With r²SCAN-D4//ωB97X-D3(BJ), we obtain for gas-phase ligand exchange between SiBr4 and SiH(CH3)3 to form SiHBr3 and SiBr(CH3)3 (remark: not checked against measurements) a 298 K reaction enthalpy of -31.7 kJ mol⁻¹. Calculations on the gas-phase abstraction reaction of SiH(CH3)3 with CH3 to give SiH(CH2)(CH3)2 and CH4 with PW6B95-D3(BJ)//ωB97X-D3(BJ) yield a 298 K reaction enthalpy of -17.7 kJ mol⁻¹. Calculations on the gas-phase protolysis BBr3 + CH3C(O)OH → BBr2OC(CH3)(O) + HBr with CCSD(T)//ωB97X-D3(BJ) yield a 298 K reaction enthalpy of -28.5 kJ mol⁻¹. With PBE0-D3(BJ)//ωB97X-D3(BJ), we obtain for the gas-phase protolysis of the niobium complex Nb(N(CH3)2)5 by HCl to give Nb(N(CH3)2)4Cl + HN(CH3)2 (remark: the same calculation in ωB97M-V missed its lab check on transition metals' reaction enthalpies) a 298 K reaction enthalpy of -105.3 kJ mol⁻¹. Calculations on the gas-phase insertion NbH3Cp2 + SiCl2 → NbH2(SiHCl2)Cp2 with r²SCAN-D4//ωB97X-D3(BJ) (remark: the same calculation in ωB97M-V missed its lab check on transition metals' reaction enthalpies) yield a 298 K reaction enthalpy of -230.1 kJ mol⁻¹. Calculations on gas-phase silyl group transfer between IrCl(CO)3 and SiH2Cl2 producing Ir(SiHCl2)(CO)3 and HCl with ωB97M-V//ωB97X-D3(BJ) (remark: not checked against measurements) yield a 298 K reaction enthalpy of 20.5 kJ mol⁻¹, a ΔrG(100 °C, 1 bar) of 27.4 kJ mol⁻¹, a ΔrG(200 °C, 1 bar) of 29.9 kJ mol⁻¹, a ΔrG(300 °C, 1 bar) of 32.4 kJ mol⁻¹ and a ΔrG(400 °C, 1 bar) of 34.8 kJ mol⁻¹. With PBE0-D3(BJ)//ωB97X-D3(BJ), we obtain for the gas-phase protolysis Ni(CH2CHCH2)Cp + HBr → Ni(CH2CHCH2)Br + CpH (remark: the same calculation in ωB97M-V missed its lab check on transition metals' reaction enthalpies) a 298 K reaction enthalpy of 28.2 kJ mol⁻¹. With CCSD(T)//ωB97X-D3(BJ), we obtain for the gas-phase protolysis SiCl(CH3)3 + CH3C(O)OH → Si(CH3)3(OC(CH3)(O)) + HCl a 298 K reaction enthalpy of 2.4 kJ mol⁻¹. Calculations on the gas-phase reaction SiH2I2 + HBr → SiHBrI2 + H2 with PBE0-D3(BJ)//ωB97X-D3(BJ) yield a 298 K reaction enthalpy of -72.9 kJ mol⁻¹. Calculations on gas-phase ligand exchange between TiH2Cl2 and BH3 to form TiH3Cl and BH2Cl with r²SCAN-D4//ωB97X-D3(BJ) (remark: not checked against measurements) yield a 298 K reaction enthalpy of 114.9 kJ mol⁻¹. Calculations on the gas-phase protolysis Ta(N(CH3)2)5 + N2H4 → Ta(N(CH3)2)4(NH2NH) + HN(CH3)2 with PBE0-D3(BJ)//ωB97X-D3(BJ) (remark: the same calculation in ωB97M-V missed its lab check on transition metals' reaction enthalpies) yield a 298 K reaction enthalpy of -20.5 kJ mol⁻¹. Calculations on gas-phase silyl group transfer between MoI4 and SiH2Cl2 producing Mo(SiHCl2)I3 and HI with ωB97M-V//ωB97X-D3(BJ) (remark: not checked against measurements) yield a 298 K reaction enthalpy of 83.1 kJ mol⁻¹, a ΔrG(100 °C, 1 bar) of 85.4 kJ mol⁻¹, a ΔrG(200 °C, 1 bar) of 86.5 kJ mol⁻¹, a ΔrG(300 °C, 1 bar) of 87.4 kJ mol⁻¹ and a ΔrG(400 °C, 1 bar) of 88.3 kJ mol⁻¹. Calculations on the insertion MoOCl3(g) + SiF2(g) → MoO(SiClF2)Cl2(g) with PW6B95-D3(BJ)//ωB97X-D3(BJ) (remark: the same calculation in ωB97M-V missed its lab check on transition metals' reaction enthalpies) yield a 298 K reaction enthalpy of -161.1 kJ mol⁻¹. Calculations on gas-phase ligand exchange between AlH(C2H5)2 and SiH4 to form AlH2(C2H5) and SiH3CH2CH3 with PW6B95-D3(BJ)//ωB97X-D3(BJ) (remark: not checked against measurements) yield a 298 K reaction enthalpy of -2.5 kJ mol⁻¹. Calculations on the gas-phase protolysis TiH(CH3)Cp2 + H2 → TiH2Cp2 + CH4 with ωB97M-V//ωB97X-D3(BJ) (remark: this method missed its lab check on transition metals' reaction enthalpies) yield a 298 K reaction enthalpy of -45.2 kJ mol⁻¹, a ΔrG(100 °C, 1 bar) of -50.2 kJ mol⁻¹, a ΔrG(200 °C, 1 bar) of -50.9 kJ mol⁻¹, a ΔrG(300 °C, 1 bar) of -51.1 kJ mol⁻¹ and a ΔrG(400 °C, 1 bar) of -51.1 kJ mol⁻¹. With r²SCAN-D4//ωB97X-D3(BJ), we obtain for the gas-phase protolysis Mo(CH2CHCH2)Cp(CO)2 + (CH3)2NNH2 → Mo(CH3N(CH3)NH)Cp(CO)2 + CH3CHCH2 (remark: the same calculation in ωB97M-V missed its lab check on transition metals' reaction enthalpies) a 298 K reaction enthalpy of -6.9 kJ mol⁻¹. With ωB97M-V//ωB97X-D3(BJ), we obtain for the gas-phase reaction of ReCl5 with (CH3)3CNH2 to form Re((CH3)3CNH)Cl4 by proton transfer and HCl elimination (remark: this method missed its lab check on transition metals' reaction enthalpies; strong spin-orbit coupling is left out) a 298 K reaction enthalpy of -63.2 kJ mol⁻¹, a ΔrG(100 °C, 1 bar) of -52.8 kJ mol⁻¹, a ΔrG(200 °C, 1 bar) of -49.6 kJ mol⁻¹, a ΔrG(300 °C, 1 bar) of -46.4 kJ mol⁻¹ and a ΔrG(400 °C, 1 bar) of -43.3 kJ mol⁻¹. Calculations on the gas-phase oxidative addition Mo(CH2CHCHCH2)2 + HI → MoH(CH2CHCHCH2)2I with PBE0-D3(BJ)//ωB97X-D3(BJ) (remark: the same calculation in ωB97M-V missed its lab check on transition metals' reaction enthalpies; a species has a lower, rearranged form) yield a 298 K reaction enthalpy of -180.9 kJ mol⁻¹. With CCSD(T)//ωB97X-D3(BJ), we obtain for the gas-phase ligand exchange SnHCl + AlH3 → SnH2 + AlH2Cl (remark: not checked against measurements) a 298 K reaction enthalpy of -29.5 kJ mol⁻¹. Calculations on gas-phase PH3 activation by RhCl3 through oxidative addition to yield RhH(PH2)Cl3 with r²SCAN-D4//ωB97X-D3(BJ) (remark: the same calculation in ωB97M-V missed its lab check on transition metals' reaction enthalpies; a ground state's spin is unsure; a species has a lower, rearranged form; the bond is only partly broken in the product) yield a 298 K reaction enthalpy of -55.4 kJ mol⁻¹. With CCSD(T)//ωB97X-D3(BJ), we obtain for the gas-phase abstraction reaction of PtCl2(CO)2 with GeH3 to give PtCl(CO)2 and GeH3Cl (remark: the same calculation in ωB97M-V missed its lab check on transition metals' reaction enthalpies; strong spin-orbit coupling is left out) a 298 K reaction enthalpy of -80.0 kJ mol⁻¹. With r²SCAN-D4//ωB97X-D3(BJ), we obtain for the gas-phase ligand exchange TiHCpCl2 + AlH3 → TiH2CpCl + AlH2Cl (remark: not checked against measurements) a 298 K reaction enthalpy of 35.0 kJ mol⁻¹. Calculations on the gas-phase reaction cyclo[CH2CH2CHCHCHCHCHCH] → cyclo[CCCH2CH2CHCHCHCH] + H2 with r²SCAN-D4//PBE0-D3(BJ) (remark: not checked against measurements) yield a ΔH_298K of reaction of 137.5 kJ mol⁻¹. Calculations on the gas-phase protolysis Nb((CH3)3CN)(N(CH3)2)3 + (CH3)2NNH2 → Nb(CH3N(CH3)NH)((CH3)3CN)(N(CH3)2)2 + HN(CH3)2 with PW6B95-D3(BJ)//ωB97X-D3(BJ) (remark: the same calculation in ωB97M-V missed its lab check on transition metals' reaction enthalpies) yield a 298 K reaction enthalpy of -36.0 kJ mol⁻¹. With PW6B95-D3(BJ)//ωB97X-D3(BJ), we obtain for the gas-phase reaction MoH2Cp2 + SiF(OSiH3)3 → MoH2CpF + Si(OSiH3)3(cyclo[CHCHCHCHCH]) (second reactant: a molecular model of a fluoride; surface modeled: silica) (remark: not checked against measurements) a 298 K reaction enthalpy of 258.1 kJ mol⁻¹. With PBE0-D3(BJ)//ωB97X-D3(BJ), we obtain for the gas-phase silylation ReF6 + SiHCl3 → Re(SiCl3)F5 + HF (remark: not checked against measurements; strong spin-orbit coupling is left out) a 298 K reaction enthalpy of 61.3 kJ mol⁻¹. Calculations on the gas-phase ligand exchange Ni(dmap)2 + AlH3 → NiH(dmap) + AlH2(dmap) (dmap: 1-dimethylamino-2-propoxide) with PBE0-D3(BJ)//ωB97X-D3(BJ) (remark: not checked against measurements) yield a 298 K reaction enthalpy of -73.0 kJ mol⁻¹. With r²SCAN-D4//ωB97X-D3(BJ), we obtain for the gas-phase abstraction MoCl4 + GeH3 → MoCl3 + GeH3Cl (remark: the same calculation in ωB97M-V missed its lab check on transition metals' reaction enthalpies) a 298 K reaction enthalpy of -50.1 kJ mol⁻¹. With r²SCAN-D4//ωB97X-D3(BJ), we obtain for gas-phase ligand exchange between Pt(CH3)2(CO)2 and GeH4 to form PtH(CH3)(CO)2 and GeH3CH3 (remark: not checked against measurements) a 298 K reaction enthalpy of -26.2 kJ mol⁻¹. With PBE0-D3(BJ)//ωB97X-D3(BJ), we obtain for the gas-phase silylation MoH2(EtCp)2 + SiH4 → MoH2(EtCp)(SiH3) + EtCpH (EtCpH: 1-ethylcyclopentadiene) (remark: not checked against measurements; an atom bridges the metal and another atom in the product) a 298 K reaction enthalpy of 249.3 kJ mol⁻¹. With CCSD(T)//ωB97X-D3(BJ), we obtain for the gas-phase oxidative addition CuCl + GeH4 → CuH(GeH3)Cl (remark: the same calculation in ωB97M-V missed its lab check on transition metals' reaction enthalpies; a large T1 diagnostic; a species has a lower, rearranged form; a species is a high-lying triplet, not what would really form) a 298 K reaction enthalpy of 188.5 kJ mol⁻¹. With ωB97M-V//ωB97X-D3(BJ), we obtain for the gas-phase ligand exchange W((CH3)3CN)2(N(CH3)2)2 + SiH2Cl2 → W((CH3)3CN)2(N(CH3)2)Cl + SiH2ClN(CH3)2 (remark: not checked against measurements) a 298 K reaction enthalpy of -46.2 kJ mol⁻¹, a ΔrG(100 °C, 1 bar) of -49.2 kJ mol⁻¹, a ΔrG(200 °C, 1 bar) of -50.1 kJ mol⁻¹, a ΔrG(300 °C, 1 bar) of -50.9 kJ mol⁻¹ and a ΔrG(400 °C, 1 bar) of -51.8 kJ mol⁻¹.